Compound  Symmetry  System  Method  Bulk modulus B0 [GPa]
Sc4GaYN6  #13  2 + 2 superlattice  MACE-MPA-0 (machine-learned potential)  175